Within HSE06, tungsten bronze Nb5LaK2O15 is found to have an electron band mass of 0.78 mₑ.

AuRhO2 (P63/mmc) was studied in LDA, where its electron band mass equals 0.55 mₑ.

BeCd5S5Se (Cm, no. 8) was studied in GLLB-SC, where its electron band mass equals 0.19 mₑ.

monoclinic benzene (C6H6) (P21/c, no. 14) (biaxial ε∥ = +3%, (001) plane) was studied in PBEsol+D3(BJ), where its electron band mass equals 1.52 mₑ.

Al2YLaO6 (R32, no. 155) was studied in r²SCAN, where its electron band mass equals 1.17 mₑ.

Sc4S4TeSe (C2/m, no. 12) was studied in rev-vdW-DF2 (remark: doubtful), where its electron band mass equals 0.68 mₑ.

Within GGA-PBEsol, NbGaBa2O6 (P4/mmm, no. 123) (uniaxial strain ∥ [100]: -1.6%) (remark: doubtful) is found to have an electron band mass of 0.41 mₑ.

TiSn2SSe5 (P3m1, no. 156) was studied in revTPSS (remark: doubtful), where its electron band mass equals 0.65 mₑ.

Sr2SiGeH12 (R-3m, no. 166) (biaxial ε∥ = -1.2%, (0001) plane) was studied in HSE06, where its electron band mass equals 0.31 mₑ.

Zn4SSe2Te (Pmm2, no. 25) was studied in WC, where its electron band mass equals 0.10 mₑ.

HfCaN2O8 (P-3, no. 147) was studied in HSE06 (remark: doubtful), where its electron band mass equals 3.74 mₑ.

parawollastonite-type CdSiO3 (uniaxial strain ∥ [010]: -2%) was studied in PBEsol+D3, where its electron band mass equals 0.37 mₑ.

Within r²SCAN, HgMgS2 (P3m1, no. 156) is found to have an electron band mass of 0.15 mₑ.

Al7PAs6 (R3m, no. 160) (biaxial ε∥ = +2%, (0001) plane) was studied in GGA-PBEsol, where its electron band mass equals 0.33 mₑ.

Within TASK, GaInS2Se (Cm, no. 8) is found to have an electron band mass of 0.28 mₑ.

Fe4Sb4Se3S (P1, no. 1) (under 20 GPa pressure) was studied in r²SCAN (remark: doubtful), where its electron band mass equals 1.56 mₑ.

Hf2Ge2TiO10 (R3m, no. 160) was studied in GGA-PBEsol (remark: doubtful), where its electron band mass equals 1.78 mₑ.

Within HSE06+D3, C6H5NO3 (P21/m, no. 11) (under 1 GPa pressure) is found to have an electron band mass of 2.21 mₑ.

ZrGeO4 (Cm, no. 8) was studied in LAK, where its electron band mass equals 0.58 mₑ.

Within GGA-PBEsol, a 2D sheet of CdBr2 is found to have an electron band mass of 0.35 mₑ.

Al4GaAsSb4 (Imm2, no. 44) (under 3 GPa pressure) was studied in TASK (remark: doubtful), where its electron band mass equals 0.22 mₑ.

AgNa2F3 (P-3m1, no. 164) was studied in GGA-PBEsol, where its electron band mass equals 0.69 mₑ.

CdHgZn2Te4 (Pm) (+2.4% biaxial strain in the (001) plane) was studied in GLLB-SC, where its electron band mass equals 0.05 mₑ.

Within HSE06, TlHBr2 (I4/mcm) (+1.5% shear strain between [110] and [001]) is found to have an electron band mass of 0.32 mₑ.

Within rev-vdW-DF2, Sc2MgS4 (R-3m, no. 166) (sheared by +1.8% between the [11-20] and [1-100] axes) is found to have an electron band mass of 1.41 mₑ.

Sr2SeI2 (R-3m, no. 166) was studied in PBEsol+D3(BJ), where its electron band mass equals 0.66 mₑ.

Mo2VReS8 (Imm2) (+1.2% biaxial strain in the (010) plane) was studied in r²SCAN+D3(BJ), where its electron band mass equals 0.75 mₑ.

C16H4Cl4N4 (P-1, no. 2) (biaxial ε∥ = +1%, (001) plane) was studied in HSE06+D3(BJ), where its electron band mass equals 3.58 mₑ.

MgB2O4 (I4/m, no. 87) was studied in PBEsol+D3(BJ), where its electron band mass equals 0.60 mₑ.

SnTa2O6 (C2/c, no. 15) (under 10 GPa pressure) was studied in HSE06 (remark: doubtful), where its electron band mass equals 1.44 mₑ.

In2BN3 (P3m1, no. 156) was studied in r²SCAN, where its electron band mass equals 0.10 mₑ.

Within rSCAN, PbBF5 (Pmn21, no. 31) (remark: doubtful) is found to have an electron band mass of 1.72 mₑ.